Simulation summary

β-Si₃N₄(0001) functionalized with NH₂ at 6.0/nm² and NH at 6.0/nm², band of the symmetric N-H stretch of hydrogen-bonded NH2 bonded to Hf and Si (one mode per cell) at the reacting site before the step N-HfCl3* + NH3 → N-HfCl2(NH2)* + HCl (earlier: HfCl4 binds at N-H and loses Cl as HCl), 1.5 nm² supercell | r2SCAN+rVV10 (remark: such values missed their lab check in r2SCAN+rVV10; rough for a hydrogen-bonded group) | Morse-estimated fundamental ν01 3209 cm^-1
GaN(0001), with NH2 on three in four of the top Ga atoms and NH3 on the rest, band of the N-H stretch of hydrogen-bonded NH2 bonded to Ga (3 modes per cell), 1.0 nm² cell | r2SCAN+rVV10 (remark: the slab has an unscreened polarization field; rough for a hydrogen-bonded group) | Morse-estimated fundamental ν01 3137 cm^-1
NH₂/NH₃-terminated AlN(0001) (3:1 ratio, all surface Al atoms capped), band of the antisymmetric N-H stretch of hydrogen-bonded NH3 bonded to Al (3 modes per cell), 1.0 nm² supercell | r2SCAN+rVV10 (remark: the slab has an unscreened polarization field; rough for a hydrogen-bonded group) | Morse-estimated fundamental ν01 3125 cm^-1
amorphous SiO₂ with a surface OH density of 4.1 nm⁻², band of the O-H stretch of hydrogen-bonded OH bonded to Si (the higher in wavenumber of 2 such; one mode per cell) at the reacting site before the step O-H* + SiMe3(NMe2) → O-SiMe2(NMe2)* + CH4, 1.5 nm² supercell | r2SCAN+rVV10 (remark: such values missed their lab check in r2SCAN+rVV10; one small patch, and a learned potential made the glass; rough for a hydrogen-bonded group) | Morse-estimated fundamental ν01 3388 cm^-1